MgPt5Ga in P4/mmm, tetragonal
functional: r2SCAN
DOS within ~0.4 eV of E_F: 0.703 states/eV per atom